crystal	system	theory	remark	initial-state component of the O 1s binding energy shift with respect to O bound to Mo in gaseous MoOCl4 [eV]
adsorbate-free Ge(100) with buckled Ge-Ge dimers in a p(2×2) arrangement	O atom (bonded to Mo) of intact adsorbed MoOCl4, coverage 0.78 per nm²	r²SCAN ΔSCF on r²SCAN+rVV10 geometries	not checked against measurements; at best metastable, as a reacted form is lower	-0.89